DFT results

With DFT-r2SCAN, we obtain for hexagonal Ga2S3 [P61] (at 600 K) a cubic forces at classical thermal displacements percent of harmonic of 24, a four phonon percent of heat carrying phonons scattering of 16 and a tunnelling percent of conductivity of 9.

With DFT-r2SCAN, we obtain for hexagonal CaTa4O11 [#182] (T/K = 600) a cubic forces at classical thermal displacements percent of harmonic of 18, a four phonon percent of heat carrying phonons scattering of 22 and a tunnelling percent of conductivity of 51.

Calculations on monoclinic Cu2MgSiSeS3 [#8] (T/K = 300) with DFT-r2SCAN yield a cubic forces at classical thermal displacements percent of harmonic of 20, a four phonon percent of heat carrying phonons scattering of 12 and a tunnelling percent of conductivity of 3.

With DFT-r2SCAN, we obtain for tetragonal MgHgZn2S4 [#121] (T/K = 300) a cubic forces at classical thermal displacements percent of harmonic of 23, a four phonon percent of heat carrying phonons scattering of 23 and a tunnelling percent of conductivity of 3.

With r²SCAN+U, we obtain for orthorhombic CaMnSnO4 [#74] (T/K = 300) a cubic forces at classical thermal displacements percent of harmonic of 16, a four phonon percent of heat carrying phonons scattering of 5 and a tunnelling percent of conductivity of 7.

Calculations on cubic Laves phase TaCr2 (T/K = 600) with DFT-r2SCAN yield a cubic forces at classical thermal displacements percent of harmonic of 11, a four phonon percent of heat carrying phonons scattering of 4 and a tunnelling percent of conductivity of 1.

With r²SCAN+rVV10, we obtain for MgCd4S5 [R3m] (at 300 K) a cubic forces at classical thermal displacements percent of harmonic of 23, a four phonon percent of heat carrying phonons scattering of 28 and a tunnelling percent of conductivity of 1.

With DFT-r2SCAN, we obtain for triclinic Sr2CrN3 [#2] (T/K = 600) a cubic forces at classical thermal displacements percent of harmonic of 20, a four phonon percent of heat carrying phonons scattering of 14 and a tunnelling percent of conductivity of 15.